Simulation summary

the gas-phase protolysis Ir(C2H4)2Cp + N2H4 → Ir(NH2NH)(C2H4)2 + CpH
functional: transition-state theory with Eckart tunneling on ωB97M-V//ωB97X-D3(BJ)
remark: this method missed its lab check on rates
base-10 logarithm of the limiting high-pressure rate constant k_∞ in cm³ molecule⁻¹ s⁻¹ at 100 °C: -36.7
base-10 logarithm of the limiting high-pressure rate constant k_∞ in cm³ molecule⁻¹ s⁻¹ at 200 °C: -32.1
base-10 logarithm of the limiting high-pressure rate constant k_∞ in cm³ molecule⁻¹ s⁻¹ at 300 °C: -29.1
base-10 logarithm of the limiting high-pressure rate constant k_∞ in cm³ molecule⁻¹ s⁻¹ at 400 °C: -26.9

interstitial Ru atom in phosphosilicate glass with P/Si ratio 1/8, defect charge 0, energetically preferred site of each cell, arithmetic mean over cells
functional: PBEsol on r²SCAN geometries
remark: not checked against measurements; the glass is a bond-switching model
heat of solution relative to bulk Ru: 4.88 eV
solution energy relative to an isolated Ru atom: -2.88 eV

gas-phase dissociative ionization e⁻ + AlH2(SMe) → AlH(SMe)⁺ + H + 2 e⁻
functional: r²SCAN-D4//ωB97X-D3(BJ)
remark: not checked against measurements
thermochemical onset at 0 K: 10.44 eV

β-Ga2O3 [C2/m], interstitial N, net spin 0 μB at charge +3 and 1 μB at charge +2, in a metastable form at charge +3
functional: HSE
remark: the same atoms are lower as another defect; the host also self-traps holes; such barriers missed their lab check, and real ones can be far lower
classical barrier for hole capture at charge state +2 (configuration-coordinate diagram): 0.02 eV
E_b (Marcus), hole capture, q = +2: 0.02 eV

AlN(10-10), with one NH2 on each top Al and one H on each top N, gain peak (mostly the C-H stretch of CH3 bonded to N; the higher in wavenumber of 2 such) in the infrared difference spectrum (after less before, reacting groups only, field normal to the surface, 20 cm-1 line width) of the step N-H* + Hf(NMe2)4 → N-Hf(NMe2)3* + HNMe2, 0.9 nm² cell
functional: r²SCAN+rVV10
remark: not checked against measurements; noisy force constants; the product may have lower forms
IR intensity increase ΔI per cell, as one line of the same peak height: 2.8 km/mol

free-standing wurtzite (P6_3mc) ZnO(10-10) slab with 6 cation layers, 2×1 cell, with 1 × (O replaced by 2 F) on each face per 34 Å² cell
functional: r²SCAN+rVV10
remark: not checked against measurements
mean QTAIM charge of the cations in cation plane 1 from the surface (top and bottom averaged): 1.31 e
mean QTAIM charge of the cations in cation plane 2 from the surface (top and bottom averaged): 1.27 e
mean QTAIM charge of the cations in cation plane 3 from the surface (top and bottom averaged): 1.27 e

gas-phase reaction RuO4 + SiH(OSiH3)3 → RuO2(OSi(OSiH3)3)(OH), second reactant: a molecular model of a hydride; surface modeled: silica
functional: PW6B95-D3(BJ)//ωB97X-D3(BJ)
remark: not checked against measurements
enthalpy change of the reaction at 298 K: -359.1 kJ/mol

AgPt5Si [P4/mmm]
functional: r²SCAN
remark: not checked against measurements
aa component of the squared intraband plasma frequency, (ħω_p,aa)²: 37.3 eV²
c-axis Drude plasma energy squared: 34.6 eV²

gaseous HNsBu2, name: di-sec-butylamine
functional: ωB97M-V//ωB97X-D3(BJ)
nitrogen 2p content of the orbital vacated by vertical electron removal: 70 %
carbon 2p content of the orbital vacated by vertical electron removal: 15 %
hydrogen 1s content of the orbital vacated by vertical electron removal: 8 %
r.m.s. radius of the orbital that loses an electron on vertical ionisation: 1.5 Å

4-atom Ru nanocluster on a single-layer 1T-HfS2 nanosheet, putative global minimum, unreacted with the surface
functional: r²SCAN+rVV10
remark: this method missed its lab check; a much lower form may have been missed; rests on an intact structure that is metastable against reacting with the surface; the flat form isn't level
fragmentation energy into adsorbed clusters of 2 and 2 atoms: 2.40 eV

Ru(0001) surface with a 1/4 ML p(2×2) oxygen adlayer in hcp hollow sites, surface O atom (bonded to 2 Ru, and to Si of the adsorbate; 0.6 Å above the adsorbate-free surface's top heavy atom) beside reacted SiH2Cl2 (split into ClHSi (on O and Ru), H (on Ru) and Cl (on Ru)), adsorbed at an areal density of 0.99/nm²
functional: PBEsol ΔSCF on r²SCAN+rVV10 geometries
remark: its lab check passed, but had no case like this; other products may be lower
binding energy of the O 1s photoemission line (zero at the Fermi level, calibrated using one measured line): 530.25 eV

rocksalt MgO, Ga_Mg center, charge -1, atom: Ga with 6 O at 2.30 to 2.32 Å and 8 Mg at 2.96 to 2.97 Å, part of the defect
functional: r²SCAN ΔSCF
remark: such values missed their lab check, which had only other elements
Ga 2p binding energy minus that of gallium substituting for magnesium in charge state +1: -2.77 eV
Ga 2p initial-state CLS vs. Ga_Mg (q = +1): -2.26 eV
Ga 2p XPS shift due to final-state effects (referenced to gallium substituting for magnesium in the +1 charge state): -0.51 eV

amorphous In-Ga-Zn-O (In:Ga:Zn = 1:4:1), 48 Ga atoms, sample 2, generated by quenching, no defect introduced
functional: r²SCAN with semicore states
remark: such values missed their lab check; a learned potential made the glass
all-site mean magnitude of C_Q (eQV_zz/h) for ⁷¹Ga: 17.4 MHz
mean absolute ⁷¹Ga quadrupolar coupling constant C_Q over the 28 sites coordinated by 4 O atoms: 18.8 MHz
mean absolute ⁷¹Ga quadrupolar coupling constant C_Q over the 16 sites coordinated by 5 O atoms: 15.9 MHz
mean absolute ⁷¹Ga quadrupolar coupling constant C_Q over the 4 sites coordinated by 6 O atoms: 14.0 MHz

gaseous tetrakis(tert-butoxo)titanium (Ti(OtBu)4), C atom (bonded to 3 H and C; one of 12 alike), free gas-phase molecule
functional: PBEsol ΔSCF on r²SCAN+rVV10 geometries
C 1s BE (vs. E_vac, one-point calibration to experiment): 290.07 eV
C 1s binding energy shift relative to C bonded to 4 H in gas-phase CH4: -0.77 eV

Al-doped antipolar orthorhombic Pbca Hf0.5Zr0.5O2 with 6.25% Al on the cation sites and 1.56% charge-compensating O vacancies on the O sites, epitaxially strained to the (111) plane of the polar phase at 0% biaxial strain, in its own lowest-energy orientation, single Hf15Zr15Al2O63 SQS
functional: r²SCAN+rVV10
O effective coordination number: 3.3
mean bond length around O: 2.117 Å

gas-phase dissociation SnCp(OH)⁻ (rearranged) → SnCp + OH⁻
functional: ωB97M-V//ωB97X-D3(BJ)
remark: not checked against measurements
ΔE of dissociation at 0 K: 2.84 eV

a free-standing (011) film of 8 cation layers cut from polar orthorhombic (Pca21) ZrO2, polar axis c, with 3 HCl taken up on each face per 38 Å² cell
functional: r²SCAN+rVV10
remark: not checked against measurements; includes the effect of the field from its faces' net charge; it may have no barrier to the lower form; only metastable
excess normal force per unit width per face along the 5.27 Å cell edge (positive in tension): 0.68 N/m
excess in-plane normal force per unit width per face perpendicular to the 5.27 Å cell edge (positive in tension): -0.89 N/m
absolute in-plane excess shear stress per surface parallel to the 5.27 Å cell edge: 0.10 N/m

the reaction CH3C(CH2)CH2* → CH3C(CH)CH2* + H* on Al/Ni-terminated NiAl(110)
functional: rev-vdW-DF2
breaking C-H bond distance at the TS: 1.78 Å
absolute value of the transition-state imaginary frequency, frozen slab: 694 cm⁻¹
net adsorbate charge at the transition state from Bader analysis: -1.23 e
ΔE_ZPE‡ for the forward reaction: -0.17 eV

Na + Sn system (two neutral atoms in free space), lowest potential curve found, separated-atom asymptote set to zero
functional: scalar-relativistic ωB97M-V
remark: not checked against measurements
pair potential V(r) at r = 2 Å: 1.648 eV
pair potential V(r) at r = 2.2 Å: 0.194 eV
pair potential V(r) at r = 2.4 Å: -0.585 eV

HCN on Si-terminated MnP-type RhSi(011), axes b < a < c
functional: RPBE//rev-vdW-DF2
remark: the same calculation in rev-vdW-DF2 missed its lab check on binding energies
adsorption Gibbs free energy ΔG_ads(T, p) at T = 200 °C and p = 10 Pa, harmonic approximation: 0.76 eV
adsorption Gibbs free energy ΔG_ads(T, p) at T = 300 °C and p = 10 Pa, harmonic approximation: 1.01 eV
adsorption Gibbs free energy ΔG_ads(T, p) at T = 400 °C and p = 10 Pa, harmonic approximation: 1.26 eV

amorphous SiBCN with 8% H (modelled as Si28B24N54C8H10), one triplet O2 molecule, at one cell's bottleneck, in a ring of 2 Si, 5 B, 2 C and 5 N atoms, centred 1.31 Å from the nearest atom of the undisturbed glass, closest contact O to H 1.96 Å
functional: PBE0-D3(BJ) on r²SCAN+rVV10 geometries
remark: not checked against measurements; the glass is a bond-switching model; the search can miss sites where the gas takes an electron or reacts; for the intact gas, which may also react with the glass
percolation barrier for permeation through the glass, measured from the free gas: 1.57 eV
diffusion activation energy E_D (maximum along the most favourable pathway through the glass, measured from the most stable site): 1.85 eV

PCl + F channel of gas-phase PFCl dissociation
functional: B2GP-PLYP-D3(BJ)//ωB97X-D3(BJ)
remark: not checked against measurements
D_0: 4.77 eV

gaseous WClBr3⁻, quartet, anion of: tribromochlorotungsten
functional: ωB97X-D3(BJ)
W-Cl internuclear distance: 2.332 Å
distance from central W to ligand Br: 2.480 Å
smallest ∠(Br–W–Br): 92 °
largest bromine–tungsten–bromine bond angle: 119 °
narrowest Br–W–Cl angle: 91 °
maximum Br-W-Cl angle: 120 °

adsorbed BCl2 on hydroxylated alpha-Al2O3(0001), 15.3 bridging OH/nm², 0.73 intact molecules per nm²
functional: RPBE-D3//r²SCAN+rVV10
remark: not checked against measurements
binding energy to the surface (negative if bound): -1.54 eV

substitutional Ge on the Ga site in freestanding GaS monolayer
functional: r²SCAN+rVV10
remark: such values missed their lab check
trap level E_t − E_v (+1/0): 1.81 eV
trap depth E_c − E_t (+1/0): 0.99 eV
charge-state transition energy E(+1/0) on the absolute vacuum scale: -4.68 eV
trap level E_t − E_v (0/-1): 2.24 eV
trap depth E_c − E_t (0/-1): 0.57 eV
charge-state transition energy E(0/-1) on the absolute vacuum scale: -4.26 eV

gaseous Mo(EtCp)2⁺, quartet, cation of: bis(ethylcyclopentadienyl)molybdenum
functional: B2GP-PLYP-D3(BJ)//ωB97X-D3(BJ)
electronic energy difference E(doublet) − E(quartet): 0.09 eV

gas-phase DEA reaction CHCl2Br + e⁻ → CHClBr⁻ + Cl
functional: B2GP-PLYP-D3(BJ)//ωB97X-D3(BJ)
remark: not checked against measurements
thermochemical onset at 0 K: 1.63 eV

4H-SiC [P63mc], F on C's site next to a vacancy of Si, 4H polytype, charge +2, spin 3/2, on the hexagonal site of Si and the quasi-cubic site of C, about Cs symmetry, nucleus: F with 2 Si at 1.89 to 1.90 Å, part of the defect, 3.29 Å from the atom with the most spin
functional: HSE
remark: a state with opposed spins is lower; not HSE06's ground state; in a test radical the isotropic part was over 25% off the all-electron value
¹⁹F isotropic hfc constant: 4.88 MHz
anisotropic hf coupling A_aniso of ¹⁹F (A∥ = A_iso + 2A_aniso): 4.18 MHz

electron-impact fragmentation of GeClI3 gas into the cation GeClI2⁺ and the atomic anion I⁻
functional: CCSD(T)//ωB97X-D3(BJ)
remark: not checked against measurements
thermochemical onset at 0 K: 7.18 eV

V_Si near the SiO2/Si(001) interface, model 3, d = 0.6 Å into Si from interface 2, site coordinated by 2 O and 2 Si atoms
functional: TASK
remark: one site in one model; one charge is only metastable; includes a wider rearrangement of the stack; not converged with the cell's size; the same calculation in HSE06 missed its lab check
thermodynamic transition level ε(+2/+1) relative to the Si valence band maximum: -1.88 eV
thermodynamic transition level ε(+1/0) relative to the Si valence band maximum: -0.08 eV
thermodynamic transition level ε(0/-1) relative to the Si valence band maximum: 1.52 eV
thermodynamic transition level ε(0/-2) relative to the Si valence band maximum: 1.20 eV

gas-phase reaction SiH3N(CH3)2 → SiH3NCH3 + CH3
functional: a collision-limit estimate on r²SCAN-D4//PBE0-D3(BJ) with Lindemann falloff
remark: not checked against measurements
lg(k_upper / s⁻¹) at 300 °C, 100 Pa of N2: -9.5

the gas-phase reaction Hf(NEtMe)4 → Hf(NEtMe)3 + NEtMe
functional: a collision-limit estimate on r²SCAN-D4//PBE0-D3(BJ)
remark: not checked against measurements
log10(k∞,max/s⁻¹) at 200 °C: -19.5
log10(k∞,max/s⁻¹) at 300 °C: -12.5
log10(k∞,max/s⁻¹) at 400 °C: -7.6